CoRhAs2 (P-3m1, no. 164) / DFT (PBEsol) / longitudinal sound speed in the polycrystalline material 5.592 km/s / aggregate shear-wave velocity VS 2.836 km/s / Debye characteristic temperature from elastic data 388.4 K
B2 TiRu (Pm-3m) / PET-OMat-S (machine-learned potential) / longitudinal sound speed in the polycrystalline material 6.442 km/s / aggregate shear-wave velocity VS 3.581 km/s / Debye characteristic temperature from elastic data 485.6 K
WFeRu6 (P4/mmm, no. 123) / DFT (PBEsol) (remark: not the ground state) / longitudinal sound speed in the polycrystalline material 6.330 km/s / aggregate shear-wave velocity VS 3.487 km/s / Debye characteristic temperature from elastic data 487.4 K
MnPd2PtNi4 (P4/mmm) / DFT (PBEsol) / longitudinal sound speed in the polycrystalline material 5.228 km/s / aggregate shear-wave velocity VS 2.744 km/s / Debye characteristic temperature from elastic data 394.5 K
PbIn2O4 (Fd-3m, no. 227) / MACE-MPA-0 (machine-learned potential) / longitudinal sound speed in the polycrystalline material 4.206 km/s / aggregate shear-wave velocity VS 1.636 km/s / Debye characteristic temperature from elastic data 219.0 K
CdCoO2 (P4/mmm, no. 123) / vdW-DF2 / longitudinal sound speed in the polycrystalline material 5.024 km/s / aggregate shear-wave velocity VS 2.290 km/s / Debye characteristic temperature from elastic data 329.3 K
KHgBr3 (Pm-3m, no. 221) / PET-MAD-S 1.6 (machine-learned potential) / longitudinal sound speed in the polycrystalline material 3.037 km/s / aggregate shear-wave velocity VS 1.560 km/s / Debye characteristic temperature from elastic data 160.5 K
Co4P6N12O (I-43m, no. 217) / PET-OMat-S (machine-learned potential) (remark: not the ground state) / longitudinal sound speed in the polycrystalline material 8.147 km/s / aggregate shear-wave velocity VS 4.479 km/s / Debye characteristic temperature from elastic data 658.8 K